crystal	symmetry	method	result
β-AgI	-	r2SCAN+rVV10	mean Bader basin volume V_Bader of Ag 25.2 Å3; mean Bader basin volume V_Bader of I 43.3 Å3
La2MnVS6	P21/c	DFT (r2SCAN)	mean Bader basin volume V_Bader of La 20.1 Å3; mean Bader basin volume V_Bader of Mn 10.4 Å3; mean Bader basin volume V_Bader of V 9.8 Å3; mean Bader basin volume V_Bader of S 25.0 Å3